At the rev-vdW-DF2 level, SnGe3AsS2Cl in Pm, monoclinic shows an avg. distance from Sn to its 3 NNs of 2.663 angstrom and an avg. distance from Ge to its 3 NNs of 2.523 angstrom. At the PBE level, Si6C3Sn2Ge in Cm, monoclinic shows an avg. distance from Sn to its 3 NNs of 2.295 angstrom and an avg. distance from Ge to its 3 NNs of 2.096 angstrom.